Relaxed structures from a DFT study of SiCl4 adsorbed on Si-terminated TaSi2(10-12) precovered with 7.9 Cl per nm²

They can include metastable forms and reference structures, such as a clean host or a free molecule. Learned potentials proposed many of the starting structures, and made any amorphous part.

A slab (Cl16Si61Ta27), relaxed in rev-vdW-DF2 with the first 45 atoms held:
104
Lattice="14.3049 0 0 -4.6427 10.6756 0 0 0 27.5" pbc="T T F"
Si 10.787 1.638 6
Si 6.519 2.264 6.038
Si -0.298 5.197 6
Si 9.74 5.822 6.038
Si 2.923 8.755 6
Si -1.344 9.381 6.038
Si 13.721 0.529 6.488
Si 2.636 4.087 6.488
Si 5.857 7.646 6.488
Ta 8.317 0.564 6.88
Si 4.068 1.101 6.86
Ta 11.538 4.123 6.88
Si 7.289 4.66 6.86
Ta 0.454 7.681 6.88
Si 10.509 8.218 6.86
Ta 0.257 3.004 7.31
Ta 3.478 6.563 7.31
Ta 6.698 10.121 7.31
Ta 1.67 0.107 7.74
Ta 4.891 3.665 7.74
Ta 8.112 7.224 7.74
Si 9.069 3.049 7.759
Si -2.015 6.607 7.759
Si 1.205 10.166 7.759
Si 12.182 1.921 8.132
Si 1.098 5.48 8.132
Si 4.319 9.038 8.132
Si 6.761 2.045 8.581
Si 2.493 2.671 8.62
Si 9.981 5.604 8.581
Si 5.714 6.229 8.62
Si -1.103 9.162 8.581
Si 8.935 9.788 8.62
Si 9.695 0.936 9.069
Si -1.389 4.494 9.069
Si 1.831 8.053 9.069
Si 0.042 1.508 9.442
Si 3.263 5.067 9.442
Si 6.483 8.625 9.442
Ta 4.291 0.971 9.461
Ta 7.512 4.53 9.461
Ta 10.733 8.088 9.461
Ta 10.536 3.411 9.891
Ta -0.548 6.97 9.891
Ta 2.672 10.528 9.891
Ta 11.936 0.518 10.293
Si 5.04 3.437 10.313
Ta 0.869 4.055 10.341
Si 8.307 7.021 10.334
Ta 4.084 7.638 10.273
Si -2.821 10.574 10.303
Si 8.126 2.329 10.682
Si 11.367 5.862 10.694
Si 0.323 9.438 10.69
Si 1.71 6.651 11.133
Si 9.13 9.56 11.135
Si 12.78 3.097 11.229
Si 5.899 6.005 11.191
Si 4.956 10.236 11.163
Si 2.661 2.439 11.293
Si 8.853 4.905 11.735
Si -2.153 8.476 11.669
Si 5.635 1.353 11.751
Ta 3.536 4.987 11.945
Ta 0.24 1.326 12.017
Ta 6.719 8.567 12.041
Si 10.232 1.893 12.094
Si -0.757 5.402 12.086
Si 2.546 9.002 12.147
Ta 3.282 0.191 12.412
Ta 6.528 3.793 12.38
Ta 9.759 7.348 12.503
Ta 7.884 0.822 12.77
Ta 0.136 7.92 12.797
Ta 11.065 4.486 12.878
Si 4.366 7.439 12.855
Si 1.268 4.484 12.976
Si 7.327 6.335 13.102
Si 12.251 1.829 13.215
Si -3.707 9.772 13.209
Si 4.192 2.792 13.273
Si -2.159 6.764 13.432
Si 0.93 10.251 13.504
Si 8.799 3.071 13.686
Si 4.962 9.766 13.732
Si 8.176 10.126 13.669
Si 2.235 6.634 13.826
Cl 0.865 2.672 14.179
Cl 6.432 5.164 14.703
Cl 9.726 6.01 14.751
Cl -2.294 10.466 14.827
Cl 12.111 3.322 14.928
Cl 6.699 0.484 15.101
Cl -0.997 7.432 15.119
Cl 4.055 2.752 15.372
Cl 8.88 2.99 15.791
Cl 5.025 9.257 15.776
Cl 8.351 10.22 15.775
Cl 2.559 6.276 15.869
Cl -3.249 8.467 17.83
Cl -0.229 9.875 17.802
Cl 1.694 1.094 18.132
Si -2.109 9.974 18.594
Cl -1.993 9.775 20.614

A slab (Cl16Si61Ta27), relaxed in rev-vdW-DF2 with the first 45 atoms held:
104
Lattice="14.3049 0 0 -4.6427 10.6756 0 0 0 27.5" pbc="T T F"
Si 10.787 1.638 6
Si 6.519 2.264 6.038
Si -0.298 5.197 6
Si 9.74 5.822 6.038
Si 2.923 8.755 6
Si -1.344 9.381 6.038
Si 13.721 0.529 6.488
Si 2.636 4.087 6.488
Si 5.857 7.646 6.488
Ta 8.317 0.564 6.88
Si 4.068 1.101 6.86
Ta 11.538 4.123 6.88
Si 7.289 4.66 6.86
Ta 0.454 7.681 6.88
Si 10.509 8.218 6.86
Ta 0.257 3.004 7.31
Ta 3.478 6.563 7.31
Ta 6.698 10.121 7.31
Ta 1.67 0.107 7.74
Ta 4.891 3.665 7.74
Ta 8.112 7.224 7.74
Si 9.069 3.049 7.759
Si -2.015 6.607 7.759
Si 1.205 10.166 7.759
Si 12.182 1.921 8.132
Si 1.098 5.48 8.132
Si 4.319 9.038 8.132
Si 6.761 2.045 8.581
Si 2.493 2.671 8.62
Si 9.981 5.604 8.581
Si 5.714 6.229 8.62
Si -1.103 9.162 8.581
Si 8.935 9.788 8.62
Si 9.695 0.936 9.069
Si -1.389 4.494 9.069
Si 1.831 8.053 9.069
Si 0.042 1.508 9.442
Si 3.263 5.067 9.442
Si 6.483 8.625 9.442
Ta 4.291 0.971 9.461
Ta 7.512 4.53 9.461
Ta 10.733 8.088 9.461
Ta 10.536 3.411 9.891
Ta -0.548 6.97 9.891
Ta 2.672 10.528 9.891
Ta 11.946 0.524 10.285
Si 5.048 3.442 10.327
Ta 0.855 4.08 10.272
Si 8.243 6.982 10.323
Ta 4.089 7.626 10.301
Si -2.804 10.598 10.313
Si 8.189 2.296 10.704
Si 11.427 5.872 10.662
Si 0.326 9.454 10.692
Si 12.766 3.075 11.136
Si 5.997 6.009 11.148
Si 1.702 6.64 11.132
Si 4.944 10.157 11.13
Si 2.662 2.442 11.215
Si 9.111 9.604 11.23
Si 8.888 4.909 11.669
Si -2.172 8.482 11.71
Si 5.667 1.346 11.797
Ta 0.251 1.427 11.979
Ta 3.501 4.956 12.044
Ta 6.724 8.453 12.05
Si 10.349 1.94 12.212
Si -0.714 5.455 12.187
Si 2.482 9.043 12.227
Ta 9.786 7.38 12.291
Ta 3.297 0.235 12.405
Ta 6.513 3.756 12.44
Ta 7.999 0.836 12.821
Ta 11.156 4.447 12.8
Ta 0.064 7.977 12.776
Si 12.159 0.429 12.903
Si 1.093 3.921 12.88
Si 4.261 7.463 12.915
Si -3.716 9.858 13.227
Si 4.086 2.734 13.25
Si -2.3 6.78 13.506
Si 8.733 3.275 13.649
Si -1.235 2.884 13.732
Si 5.821 5.831 13.692
Si 1.906 6.38 13.72
Si 5.218 9.858 13.723
Si 0.989 10.261 13.71
Cl 8.117 7.639 14.045
Cl 2.845 1.457 14.651
Cl 5.618 2.872 14.814
Cl 9.951 4.415 15.085
Cl -1.133 7.662 15.102
Cl 8.436 1.62 15.254
Cl -4.009 9.818 15.309
Cl -0.905 2.521 15.774
Cl 2.107 5.92 15.761
Cl 5.732 6.089 15.766
Cl 5.575 9.558 15.765
Cl 1.147 10.222 15.8
Cl 3.807 3.241 17.829
Cl 2.838 0.071 18.135
Si 2.744 1.928 18.967
Cl 0.804 2.536 19.057
Cl 3.53 1.868 20.843

A slab (Cl16Si61Ta27), relaxed in rev-vdW-DF2 with the first 45 atoms held:
104
Lattice="14.3049 0 0 -4.6427 10.6756 0 0 0 27.5" pbc="T T F"
Si 10.787 1.638 6
Si 6.519 2.264 6.038
Si -0.298 5.197 6
Si 9.74 5.822 6.038
Si 2.923 8.755 6
Si -1.344 9.381 6.038
Si 13.721 0.529 6.488
Si 2.636 4.087 6.488
Si 5.857 7.646 6.488
Ta 8.317 0.564 6.88
Si 4.068 1.101 6.86
Ta 11.538 4.123 6.88
Si 7.289 4.66 6.86
Ta 0.454 7.681 6.88
Si 10.509 8.218 6.86
Ta 0.257 3.004 7.31
Ta 3.478 6.563 7.31
Ta 6.698 10.121 7.31
Ta 1.67 0.107 7.74
Ta 4.891 3.665 7.74
Ta 8.112 7.224 7.74
Si 9.069 3.049 7.759
Si -2.015 6.607 7.759
Si 1.205 10.166 7.759
Si 12.182 1.921 8.132
Si 1.098 5.48 8.132
Si 4.319 9.038 8.132
Si 6.761 2.045 8.581
Si 2.493 2.671 8.62
Si 9.981 5.604 8.581
Si 5.714 6.229 8.62
Si -1.103 9.162 8.581
Si 8.935 9.788 8.62
Si 9.695 0.936 9.069
Si -1.389 4.494 9.069
Si 1.831 8.053 9.069
Si 0.042 1.508 9.442
Si 3.263 5.067 9.442
Si 6.483 8.625 9.442
Ta 4.291 0.971 9.461
Ta 7.512 4.53 9.461
Ta 10.733 8.088 9.461
Ta 10.536 3.411 9.891
Ta -0.548 6.97 9.891
Ta 2.672 10.528 9.891
Ta 11.941 0.511 10.298
Si 5.046 3.433 10.314
Ta 0.867 4.063 10.336
Si 8.306 7.022 10.33
Ta 4.083 7.636 10.265
Si -2.828 10.564 10.323
Si 8.135 2.335 10.687
Si 11.363 5.868 10.693
Si 0.32 9.433 10.684
Si 1.71 6.661 11.125
Si 9.164 9.577 11.13
Si 2.667 2.439 11.238
Si 12.796 3.105 11.211
Si 5.894 5.996 11.184
Si 4.96 10.238 11.156
Si 5.662 1.353 11.732
Si 8.858 4.912 11.728
Si -2.173 8.505 11.708
Ta 3.518 4.996 11.949
Ta 6.708 8.553 12.019
Ta 0.248 1.333 12.056
Si 10.238 1.898 12.109
Si -0.781 5.416 12.065
Si 2.573 8.997 12.125
Ta 3.327 0.225 12.383
Ta 6.544 3.791 12.392
Ta 9.74 7.37 12.503
Ta 7.904 0.818 12.772
Si 4.366 7.423 12.845
Ta 0.132 7.921 12.806
Ta 11.059 4.495 12.88
Si 1.239 4.535 12.959
Si 4.219 2.818 13.104
Si 7.32 6.332 13.091
Si 12.276 1.863 13.192
Si -2.172 6.769 13.442
Si -3.603 9.803 13.438
Si 0.991 10.22 13.472
Si 8.243 10.024 13.572
Si 8.802 3.078 13.694
Si 4.952 9.718 13.728
Si 2.242 6.637 13.83
Cl 0.782 2.773 14.187
Cl 3.562 1.536 14.72
Cl 6.432 5.18 14.712
Cl 9.721 6.019 14.748
Cl 12.061 3.297 14.932
Cl 6.718 0.455 15.108
Cl -0.948 7.373 15.12
Cl -3.091 9.809 15.506
Cl 8.008 10.36 15.651
Cl 8.856 2.999 15.803
Cl 4.89 9.118 15.753
Cl 2.568 6.162 15.854
Cl 5.237 3.271 17.462
Cl 1.997 2.592 17.823
Cl 4.249 0.148 18.035
Si 3.877 2.111 18.443
Cl 4.037 2.429 20.445

A slab (Cl16Si61Ta27), relaxed in rev-vdW-DF2 with the first 45 atoms held:
104
Lattice="14.3049 0 0 -4.6427 10.6756 0 0 0 27.5" pbc="T T F"
Si 10.787 1.638 6
Si 6.519 2.264 6.038
Si -0.298 5.197 6
Si 9.74 5.822 6.038
Si 2.923 8.755 6
Si -1.344 9.381 6.038
Si 13.721 0.529 6.488
Si 2.636 4.087 6.488
Si 5.857 7.646 6.488
Ta 8.317 0.564 6.88
Si 4.068 1.101 6.86
Ta 11.538 4.123 6.88
Si 7.289 4.66 6.86
Ta 0.454 7.681 6.88
Si 10.509 8.218 6.86
Ta 0.257 3.004 7.31
Ta 3.478 6.563 7.31
Ta 6.698 10.121 7.31
Ta 1.67 0.107 7.74
Ta 4.891 3.665 7.74
Ta 8.112 7.224 7.74
Si 9.069 3.049 7.759
Si -2.015 6.607 7.759
Si 1.205 10.166 7.759
Si 12.182 1.921 8.132
Si 1.098 5.48 8.132
Si 4.319 9.038 8.132
Si 6.761 2.045 8.581
Si 2.493 2.671 8.62
Si 9.981 5.604 8.581
Si 5.714 6.229 8.62
Si -1.103 9.162 8.581
Si 8.935 9.788 8.62
Si 9.695 0.936 9.069
Si -1.389 4.494 9.069
Si 1.831 8.053 9.069
Si 0.042 1.508 9.442
Si 3.263 5.067 9.442
Si 6.483 8.625 9.442
Ta 4.291 0.971 9.461
Ta 7.512 4.53 9.461
Ta 10.733 8.088 9.461
Ta 10.536 3.411 9.891
Ta -0.548 6.97 9.891
Ta 2.672 10.528 9.891
Ta 11.94 0.517 10.292
Si 5.039 3.426 10.309
Ta 0.872 4.058 10.344
Si 8.31 7.049 10.333
Ta 4.084 7.646 10.277
Si -2.812 10.577 10.31
Si 8.127 2.305 10.666
Si 11.372 5.861 10.7
Si 0.333 9.453 10.69
Si 1.712 6.664 11.133
Si 9.145 9.568 11.137
Si 12.784 3.108 11.242
Si 5.895 6.017 11.187
Si 4.954 10.235 11.162
Si 2.664 2.427 11.296
Si 8.875 4.969 11.676
Si -2.148 8.477 11.659
Si 5.651 1.353 11.84
Ta 3.536 4.998 11.945
Ta 0.245 1.333 12.021
Ta 6.726 8.57 12.037
Si 10.265 1.867 12.063
Si -0.751 5.41 12.098
Si 2.539 9.045 12.186
Ta 6.551 3.813 12.338
Ta 3.325 0.173 12.406
Ta 9.763 7.362 12.52
Ta 7.941 0.885 12.814
Ta 0.135 7.953 12.777
Ta 11.058 4.497 12.915
Si 4.351 7.426 12.857
Si 1.27 4.473 12.968
Si 7.329 6.335 13.097
Si 12.259 1.797 13.212
Si -3.677 9.788 13.216
Si 4.21 2.814 13.253
Si -2.146 6.782 13.439
Si 8.851 3.177 13.516
Si 4.914 9.685 13.722
Si 8.216 10.07 13.683
Si 1.014 10.261 13.7
Si 2.205 6.629 13.819
Cl 0.858 2.684 14.188
Cl 6.519 5.113 14.715
Cl 9.746 6.023 14.795
Cl -2.257 10.489 14.823
Cl 12.033 3.27 14.972
Cl -0.996 7.473 15.121
Cl 8.398 1.934 15.274
Cl 4.122 2.744 15.343
Cl 4.987 9.281 15.781
Cl 8.337 10.172 15.788
Cl 1.123 10.324 15.795
Cl 2.53 6.25 15.856
Cl 0.89 1.947 17.715
Cl -3.068 9.39 18.162
Cl 3.922 1.009 18.697
Si 1.934 0.604 18.837
Cl 1.34 0.744 20.778

A slab (Cl12Si60Ta27), relaxed in rev-vdW-DF2 with the first 45 atoms held:
99
Lattice="14.3049 0 0 -4.6427 10.6756 0 0 0 27.5" pbc="T T F"
Si 10.787 1.638 6
Si 6.519 2.264 6.038
Si -0.298 5.197 6
Si 9.74 5.822 6.038
Si 2.923 8.755 6
Si -1.344 9.381 6.038
Si 13.721 0.529 6.488
Si 2.636 4.087 6.488
Si 5.857 7.646 6.488
Ta 8.317 0.564 6.88
Si 4.068 1.101 6.86
Ta 11.538 4.123 6.88
Si 7.289 4.66 6.86
Ta 0.454 7.681 6.88
Si 10.509 8.218 6.86
Ta 0.257 3.004 7.31
Ta 3.478 6.563 7.31
Ta 6.698 10.121 7.31
Ta 1.67 0.107 7.74
Ta 4.891 3.665 7.74
Ta 8.112 7.224 7.74
Si 9.069 3.049 7.759
Si -2.015 6.607 7.759
Si 1.205 10.166 7.759
Si 12.182 1.921 8.132
Si 1.098 5.48 8.132
Si 4.319 9.038 8.132
Si 6.761 2.045 8.581
Si 2.493 2.671 8.62
Si 9.981 5.604 8.581
Si 5.714 6.229 8.62
Si -1.103 9.162 8.581
Si 8.935 9.788 8.62
Si 9.695 0.936 9.069
Si -1.389 4.494 9.069
Si 1.831 8.053 9.069
Si 0.042 1.508 9.442
Si 3.263 5.067 9.442
Si 6.483 8.625 9.442
Ta 4.291 0.971 9.461
Ta 7.512 4.53 9.461
Ta 10.733 8.088 9.461
Ta 10.536 3.411 9.891
Ta -0.548 6.97 9.891
Ta 2.672 10.528 9.891
Ta 11.937 0.517 10.292
Si 5.04 3.437 10.312
Ta 0.868 4.055 10.34
Si 8.307 7.022 10.333
Ta 4.084 7.638 10.272
Si -2.821 10.574 10.305
Si 8.126 2.329 10.682
Si 11.367 5.862 10.694
Si 0.322 9.438 10.691
Si 1.71 6.651 11.133
Si 9.132 9.562 11.137
Si 12.78 3.095 11.23
Si 5.899 6.005 11.19
Si 4.956 10.237 11.162
Si 2.661 2.439 11.292
Si 5.634 1.354 11.75
Si 8.854 4.905 11.733
Si -2.153 8.477 11.67
Ta 3.536 4.988 11.944
Ta 0.242 1.326 12.018
Ta 6.719 8.566 12.04
Si 10.232 1.893 12.094
Si -0.758 5.401 12.086
Si 2.546 9.002 12.146
Ta 3.28 0.192 12.416
Ta 6.529 3.794 12.379
Ta 9.759 7.348 12.502
Ta 7.883 0.822 12.769
Ta 0.136 7.92 12.798
Ta 11.064 4.486 12.877
Si 4.367 7.438 12.854
Si 1.268 4.487 12.975
Si 7.328 6.334 13.101
Si 12.251 1.823 13.214
Si -3.7 9.774 13.215
Si 4.192 2.794 13.271
Si -2.16 6.764 13.432
Si 0.93 10.251 13.501
Si 8.799 3.07 13.685
Si 4.961 9.765 13.731
Si 8.182 10.118 13.669
Si 2.237 6.634 13.826
Cl 0.864 2.675 14.176
Cl 6.432 5.165 14.702
Cl 9.724 6.005 14.745
Cl 12.108 3.318 14.925
Cl -2.296 10.463 14.85
Cl 6.696 0.48 15.102
Cl -1.001 7.428 15.125
Cl 4.057 2.765 15.369
Cl 8.879 2.989 15.789
Cl 5.027 9.259 15.774
Cl 8.354 10.198 15.775
Cl 2.57 6.278 15.866
